Simulation summary

gas-phase oxidative addition of SiH2Cl2 to Pt(CH3)2(CO)2 to form Pt(SiH2Cl)(CH3)2Cl(CO)2
functional: ωB97X-D3(BJ)
Hirshfeld charge of Pt in the first reactant: 0.27 e
separation between the Si and Cl atoms of the second reactant's reacting bond: 2.04 Å
second-reactant Mayer bond order for the Si–Cl bond that undergoes reaction: 1.18
charge on the silicon centre in the second reactant by Hirshfeld partitioning: 0.35 e